Calculated properties

compound  space group  functional  remark  alloy formation enthalpy from the P42/mnm parent compounds CdS and CdSe [meV/atom]
Cd4Se3S  Amm2  HSE06  doubtful: it includes the strain energy of another functional's geometry  4.754